Simulation summary

crystal	space group	case	functional	remark	result
A15 AuNb₃	-	-1% uniaxial deformation along [111]	PBEsol	doubtful: the average over energy may be far from the value at the Fermi level itself, and can even change the other way	electronic DOS in a window of about ±0.2 eV centered on the Fermi energy 1.376 states/eV per atom
PtCo3SiS2	R-3m	-	LDA	-	electronic DOS in a window of about ±0.2 eV centered on the Fermi energy 1.091 states/eV per atom; degree of spin polarisation around E_F 0.91 %; largest atomic spin magnetic moment 0.447 Bohr magnetons
Cd₃CTe	Pmmm	-	PBE	-	electronic DOS in a window of about ±0.2 eV centered on the Fermi energy 0.243 states/eV per atom
SnSiC2	Pmm2	-	rev-vdW-DF2	-	electronic DOS in a window of about ±0.2 eV centered on the Fermi energy 0.341 states/eV per atom
TiLaO₂S	P4/mmm	under 6 GPa	PBE	-	electronic DOS in a window of about ±0.2 eV centered on the Fermi energy 0.373 states/eV per atom
CdAuLu₆	Pm3̄	under 6 GPa	PBEsol	-	electronic DOS in a window of about ±0.2 eV centered on the Fermi energy 1.185 states/eV per atom
CuO	P4/nmm	-	r²SCAN+rVV10	-	electronic DOS in a window of about ±0.2 eV centered on the Fermi energy 0.483 states/eV per atom; Fermi velocity averaged over the Fermi surface 4.957 10⁵ m/s
ReWSe₄	P6̄m2	under 0.5 GPa	PBE+D3(BJ)	-	electronic DOS in a window of about ±0.2 eV centered on the Fermi energy 0.551 states/eV per atom; degree of spin polarisation around E_F 7.42 %; largest atomic spin magnetic moment 0.245 Bohr magnetons